DFT results

intermetallic La₅Ga₂(100) surface in No. 15, 8.0 Å film
functional: PET-OMat-S (machine-learned potential)
surface energy per unit area: 0.6 J m⁻²

CoBaP₂O₇ in No. 2
functional: PBEsol+DMFT
largest persistent d-electron local moment in the paramagnet: 2.897 μB
largest equal-time local magnetic moment of any d shell: 2.916 μB

CuZr₄Se₄S₄(001) surface in No. 216, 5.2 Å film
functional: SevenNet-l3i5 (machine-learned potential)
surface energy per unit area: 0.4 J m⁻²

intermetallic LiZr₃ in No. 139, Hf_{Li}, 1 in 8
functional: DFT-LDA
remark: doubtful: it includes the strain energy of another functional's geometry
substitutional energy: -0.4 eV